DFT results

crystal	space group	system	functional	remark	effective mass of electrons [m0]
As1 Ca2 Li1 Na1 P1	Pm	2/2 SL	DFT-PBEsol	doubtful	0.63
Ag3 S3 Se1 V1	R3m	-	DFT-r2SCAN	doubtful	3.98
Bi4 S1 Se1 Te4	Cm	-	rVV10	-	0.12
Se5 Sn1 Zn4	I-4m2	-	DFT-r2SCAN	doubtful	0.51
Cd1 Hg1 Se1 Te3 Zn2	Cm	-	N12	-	0.04
Al1 Ga6 N8 Y1	P-42m	-	DFT-r2SCAN	-	0.21
Br3 I1 O4 Sc4	Cm	-	r²SCAN+D3(BJ)	-	2.58
Cs1 I4 K1 Pd1	Pmmm	-	DFT-r2SCAN	-	0.75
AuCuIn2Se4	I-4	-	HISS+SOC	-	0.08
InAl2P2As	P3m1	-	DFT (LDA)	-	0.34
Au1 Ca1 Sb1 Sr1	F-43m	-	DFT-PBEsol	-	0.13
ordered CdS0.25Te0.75	Pmm2	-	DFT-r2SCAN	-	0.10
S2 Sb6 Se1 Zn3	Cm	-	vdW-DF3-opt2	doubtful	0.25
Ca4MgTe5	Immm	-	DFT (LDA)	doubtful	0.33
gallium orthovanadate	C2/m	-	DFT-r2SCAN	doubtful	1.93
Cd1 S1 Se2 Zn2	Cm	-	DFT-r2SCAN	-	0.13
Fr2Rb2CuAg3Te4	Cm	-	SCAN+rVV10	-	0.07
ordered SbSe0.5S1.5	Cm	-	HSE06+D3(BJ)	-	0.24
Sr2CdO3	I4/mmm	-	DFT-PBEsol	-	0.31
magnesium fluorotitanate	Fm-3m	-	MGGAC	doubtful	6.47
Ag2 S2 Sr1	I4_1/amd	-	DFT-r2SCAN	-	0.34
Ga3 In2 P3 Se1 Te2	Pmm2	-	DFT-PBEsol	doubtful: the gap is so narrow that the bands may be inverted	0.16
Cd2 Ga1 Na1 S2 Se2	Fmm2	-	rev-vdW-DF2	-	0.14
ZnTa2O6	P42/mnm	-	r²SCAN+D3(BJ)	-	1.44
Ba2 In1 Sb2 Tl1	Cm	-	DFT-r2SCAN	doubtful	0.47
CuHg2GaS4	I-42m	-	DFT-r2SCAN	doubtful: the gap is so narrow that the bands may be inverted	0.05
Ca1 Cu2 S1 Se3 Sn1	Cm	-	DFT-r2SCAN	-	0.17
B1 Cl2 Cs1 O3 Zn2	R32	-	rSCAN	-	0.48
Ga2 Ge1 Rb2 Si1	P-6m2	-	DFT-r2SCAN	doubtful: the gap is so narrow that the bands may be inverted	0.25
O8 Si1 Sn6	F-43m	-	MS0	-	0.45
ordered LiI0.5Br0.5	I-42d	-	DFT (LDA)	-	0.36
ordered In0.75Ga0.25Sb	I-42m	-	DFT-HSE06	-	0.02